Calculated properties

Q: What does rigid-ion Morse (force field) give for O6 Si2 Sn1 in C2 (ε_biax = -1.2% in the (100) plane)?
A: The strain energy per atom is 0.701 meV per atom and the average in-plane stress (tensile positive) is -0.650 GPa.

Q: What does GFN1-xTB (tight binding) give for C2 N3 Ti5 in I4/mmm (ε_biax = -1% in the (110) plane)?
A: The strain energy per atom is 2.475 meV per atom and the average in-plane stress (tensile positive) is -4.724 GPa.

Task: estimate the DFT (PBEsol) result for ordered Ge₀.₅Si₀.₅O₂ in Cmmm (under biaxial strain of +2% in the (100) plane, other dimensions fixed).
Answer: strain energy per atom 13.99 meV per atom and average in-plane stress (tensile positive) 13.00 GPa

Q: What does DFT (PBEsol) give for BaHfN2 in R3m (+2.4% biaxial strain in the (0001) plane)?
A: The strain energy per atom is 12.65 meV per atom and the average in-plane stress (tensile positive) is 4.239 GPa.

Task: estimate the MACE-MPA-0 (machine-learned potential) result for ordered Ga₀.₇₅Al₀.₂₅Sb in Cm (under biaxial strain of +2.4% in the (001) plane, other dimensions fixed).
Answer: strain energy per atom 11.89 meV per atom and average in-plane stress (tensile positive) 2.524 GPa

Q: What does PET-OMAD-S (machine-learned potential) give for Ga3P2Sb in P3m1 (-1% biaxial strain in the (0001) plane)?
A: The strain energy per atom is 2.129 meV per atom and the average in-plane stress (tensile positive) is -1.478 GPa.

Q: What does MACE-MPA-0 (machine-learned potential) give for Pt1 Si4 Ti3 in Pm (-4.5% axial strain along [001] at fixed cross-section)?
A: The strain energy per atom is 14.40 meV per atom and the applied uniaxial stress (σ > 0 for tension) is -7.714 GPa.

Q: What does CHGNet 0.3.0+D3(BJ) (machine-learned potential) give for 19H-carborundum in P3m1 (ε_biax = -1.2% in the (0001) plane)?
A: The strain energy per atom is 3.570 meV per atom and the average in-plane stress (tensile positive) is -4.853 GPa.

Q: What does PET-MAD-S 1.6 (machine-learned potential) give for D022 vanadium trialuminide (ε_biax = +3.6% in the (001) plane)?
A: The strain energy per atom is 36.86 meV per atom and the average in-plane stress (tensile positive) is 10.62 GPa.

Task: estimate the GFN1-xTB (tight binding) result for ordered Ge₀.₅Si₂.₅N₄ in Pm (uniaxial strain ε = -1.5% along [001]).
Answer: strain energy per atom 1.783 meV per atom and applied uniaxial stress (σ > 0 for tension) -3.247 GPa

Q: What does MACE-MPA-0 (machine-learned potential) give for α-titanium (ε_biax = +1% in the (0001) plane)?
A: The strain energy per atom is 2.727 meV per atom and the average in-plane stress (tensile positive) is 2.499 GPa.

Task: estimate the DFT (r2SCAN) result for ordered Hf₀.₇₅Zr₀.₂₅O₂ in P-42m (ε_biax = -1.2% in the (001) plane).
Answer: strain energy per atom 6.563 meV per atom and average in-plane stress (tensile positive) -7.689 GPa